First-principles data

Within HSE06, F_i near the a-Al2O3/a-InGaZn4O7 interface (5.3 Å from interface 1 in a-Al2O3, bonded to 2 Al for q = +1 and to 1 Al for q = -1) (remark: one site in one model; a metastable level; the glass itself may hold the carrier; includes a wider rearrangement of the stack; its depth differs with its charge; this method missed its lab check; includes rebonding) is found to have an ε_vert(0→-1) − E_VBM(a-InGaZn4O7) of 2.74 eV, an E_relax after vertical transition (0 → -1) of 1.80 eV and a configuration-coordinate difference ΔQ between the 0 and -1 charge states of 20.9 amu^½ Å.